Crystal & Space group & Case & Functional & Result & experiment \\
\hline
Al₆P₂NAs₃ & P31m & - & HSE06+D3(BJ) & computed largest eigenvalue gap in the neighborhood of the Fermi level 1.461 eV; computed energy gap between occupied and unoccupied states 1.461 eV & - \\
platinum selenide (PtSe₂) & - & In(Pt) center in a sheet, In doping level: 8.33% & HSE06 & computed largest eigenvalue gap in the neighborhood of the Fermi level 1.602 eV; computed energy gap between occupied and unoccupied states 0.203 eV; total spin moment ms of the cell 1 μB; largest single-site spin moment (m_max) 0.041 μB & - \\
calcium magnesium fluoride (CaMgF₄) & P4/mmm & - & HSE03 & computed largest eigenvalue gap in the neighborhood of the Fermi level 8.210 eV; computed energy gap between occupied and unoccupied states 8.210 eV & - \\
W₄SSe₇ & P3m1 & - & HSE06@PBE & computed largest eigenvalue gap in the neighborhood of the Fermi level 1.175 eV; computed energy gap between occupied and unoccupied states 1.175 eV & - \\
cubic diamond (C) & - & Si(C) center, substituted fraction x = 1/32 & WC & computed largest eigenvalue gap in the neighborhood of the Fermi level 3.648 eV; computed energy gap between occupied and unoccupied states 3.648 eV & undoped C (diamond, Fd-3m): band gap = 5.5 eV (bulk) \\
ilmenite-type ZnGeO₃ & R3̄ & - & HSE06 & computed largest eigenvalue gap in the neighborhood of the Fermi level 3.904 eV; computed energy gap between occupied and unoccupied states 3.904 eV & - \\
SiC & Amm2 & Ga substituting for Si (next to 4 C), under +3% of biaxial strain in the (001) plane (on the ordered crystal's own axes), 1 in 16 & PBEsol & computed largest eigenvalue gap in the neighborhood of the Fermi level 0.428 eV; computed energy gap between occupied and unoccupied states 0.000 eV & undoped SiC (hexagonal, P63mc): band gap = 2.99 eV (indirect) \\
Na₆Cl₅Br & P2/m & - & PBE+D3 & computed largest eigenvalue gap in the neighborhood of the Fermi level 4.776 eV; computed energy gap between occupied and unoccupied states 4.776 eV & - \\